DFT results

crystal	symmetry	system	observed	theory	result
InGa12AlN14	Pmm2, No. 25	-	-	r2SCAN meta-GGA	elastic shear modulus 108 GPa; Young's modulus of elasticity 272 GPa
Li3NiIr5Zn	Cm	(100) surface, no spin	-	GGA-PBEsol	surface energy per unit area 1.83 J/m^2
Cs16HgZn4P8	R-3m, No. 166	-	-	HSE06 hybrid DFT	computed fundamental gap including spin–orbit effects 1.56 eV; mass density 3.81 g/cc; decomposition energy ΔE_d (compound minus competing phases) 14 meV/atom
AgZnScTe3	R3m, No. 160	-	-	MPB, on r²SCAN with the gap of HSE06	minimum pitch between two waveguides at 1550 nm 1212 nm
NiGe5As4	I-4	-	-	HSE06 hybrid DFT	mean atomic volume 21.9 Å³ per atom
InSn2Sb	R3m, No. 160	-	-	Meep, on r²SCAN	365 nm extinction ratio as a wire-grid polarizer 41.4 dB; transmittance of the wire-grid polariser at a wavelength of 365 nm 63 %
CsLiS	P4/nmm, No. 129	-	-	r2SCAN meta-GGA	computed direct band gap 2.95 eV
AgAlSe2	P212121, No. 19	-	AgAlSe2 (chalcopyrite, I-42d): density = 5.07 g/cm³ (X-ray)	r²SCAN+rVV10	mass density 4.98 g/cc; decomposition energy ΔE_d (compound minus competing phases) 21 meV/atom; cohesive energy 3.77 eV/atom